compound; symmetry; theory; remark; alloy formation enthalpy from the P4mm parent compounds HfTiNbGa and ZrTiNbGa [meV/atom]
Ga3HfNb3Ti3Zr2; #35; rVV10; doubtful: it includes the strain energy of another functional's geometry; 0.286